First-principles data

Compound  Symmetry  System  Functional  Remark  ΔEf [eV]
As2Ga5InP4  No. 8  neutral arsenic on the phosphorus site (site 3 of 4), vs. pure elements, 36 atoms/cell  GAM  doubtful: it includes the strain energy of another functional's geometry  0.27
Ni5Si  Pmmn  neutral B interstitial, 24-atom cell, Ni-rich  MACE-MPA-0 (machine-learned potential)  -  0.43